Compound; Space group; System; Theory; Result
3C-carborundum; -; O–vacancy complex (O_{C}–V_{C}), 3C polytype, charge +1, spin 1/2, about Cs symmetry, nucleus: C with 4 Si at 1.87 to 1.90 Å, 1.87 Å from the atom with the most spin, mean of 2 alike; HSE06 hybrid DFT; "A_iso(¹³C) 26.2 MHz; b(¹³C) (where A∥ = a + 2b) 5.68 MHz; atomic spin population (Voronoi partitioning) 0.057 electrons; s contribution to the site's PAW-sphere spin magnetisation 0.004 electrons; p-orbital spin population in the atom's PAW sphere 0.029 electrons"
C; Fd-3m; F on C's site, charge -1, spin 1, about C3v symmetry, nucleus: C with 4 C at 1.46 to 1.55 Å, 1.46 Å from the atom with the most spin, mean of 3 alike; DD-PBE0 on HSE06 geometries; "A_iso(¹³C) -10.5 MHz; b(¹³C) (where A∥ = a + 2b) 0.55 MHz; atomic spin population (Voronoi partitioning) -0.005 electrons"